Computed values

When Ba3CaAs2O (P4/mmm) is calculated with DFT (PBE), the formation energy from the elements is -1.29 eV per atom.

We ran PET-MAD-S 1.6 (machine-learned potential) on In4TeSe2S (P3m1) (P3m1 order with 12% unlike pairs) (remark: doubtful: it includes the strain energy of another functional's geometry) and found that its formation energy from the elements is -0.62 eV per atom.

We ran rev-vdW-DF2 on CrTaS$_{4}$ (P-6m2) and found that its formation energy from the elements is -0.96 eV per atom.

We ran DFT (PBE) on AuLi$_{7}$O$_{4}$ (R-3m) and found that its formation energy from the elements is -1.45 eV per atom.